DFT results

When the Mössbauer hyperfine parameters of 99Ru in Ru<sub>3</sub>Sr<sub>2</sub>O<sub>10</sub> (P-1) is calculated with r²SCAN, the average isomer shift relative to Ru metal is 0.14 mm/s. We ran r²SCAN on Zn<sub>3</sub>La<sub>2</sub> (Fdd2) and found that its density of electronic states at ε<sub>F</sub> is 0.98 per eV per atom.